Crystal, Symmetry, Method, Width of hyperbolic range [eV], Mean interband ε2 from 800 to 2500 nm
Nb2Pd3, I4/mmm, r2SCAN meta-GGA, 0.00, 61
SrIrCu, Imma, r2SCAN meta-GGA, 0.00, 28
Ca4IrIn, C2/c, r2SCAN meta-GGA, 0.00, 37
Ca3CuAl4, Pmmn, r2SCAN meta-GGA, 0.23, 28
Ba2Au4Zn3Bi, P-4m2, r2SCAN meta-GGA, 0.00, 45
Ca2Au2In, Immm, r2SCAN meta-GGA, 0.00, 48
LaFe2Ni3, P6/mmm, r2SCAN meta-GGA, 0.00, 47
MgZn2Al, P4/mmm, r2SCAN meta-GGA, 0.00, 44
Sc3Pd4Zn4, Immm, r2SCAN meta-GGA, 0.00, 55
Sc2Ni3Si, P6_3/mmc, r2SCAN meta-GGA, 0.00, 42
La2IrGa2, C2/m, r2SCAN meta-GGA, 0.00, 37
PuSe, R-3m, r2SCAN meta-GGA, 0.00, 28
Y3Ir2Zn, P4/mmm, r2SCAN meta-GGA, 0.25, 30
Mg2AlSn, I4/mmm, r2SCAN meta-GGA, 0.00, 24
Hf2AuAl, P4/mmm, r2SCAN meta-GGA, 0.00, 38
Sc5Rh4Sn, P4/mmm, r2SCAN meta-GGA, 0.00, 46